Within DFT-PBEsol, Mo₆AlPt [Pm3̄] (1/1 SL) is found to have an average volume per atom of 15 Å³/atom.

Sc₂Ir₄SnGe [P4/nmm] (2/2 SL) was studied in DFT (r2SCAN), where its calculated electronic band gap equals 0.0 eV.

Within r²SCAN+SOC, L12 titanium trialuminide is found to have an average volume per atom of 15 Å³/atom.

Within DFT (r2SCAN), TaNb₃Co₂Ni₂ [Cm] (2/2 SL) is found to have an average volume per atom of 14 Å³/atom.

Within DFT (r2SCAN), HZO [P2₁] (4/4 SL) (remark: doubtful) is found to have a directionally averaged hole effective mass (harmonic mean) of 2.973 m_e.

Ru₂Pt₃ [R3̄m] was studied in SevenNet-0 (machine-learned potential), where its average volume per atom equals 15 Å³/atom.

Within DFT (r2SCAN), HfZrW2Si2 [Fmm2] is found to have a density ρ of 11.87 g/cm3, an average distance from each atom to its closest neighbor of 2.614 Å, a unit-cell parameter a of 5.109 Å, a lattice parameter b of 8.973 Å, a cell parameter along the c axis of 8.467 Å and an average bond length from Zr to its 15 closest atoms of 3.029 Å.

Within DFT-PBEsol, Al2SeS [Cmmm] (3 + 3 superlattice) is found to have a calculated electronic band gap of 0.2 eV.